Computed values

Task: estimate the DFT-HSE06 result for W on Hf's site next to interstitial H in monoclinic HfO2 (P21/c) (remark: some electrons of W_Hf–H_i(-3) may be the host's own).
Answer: binding energy (positive if they attract) (W_Hf(-1) + H_i(-1) + e⁻ → W_Hf–H_i(-3)) 0.47 eV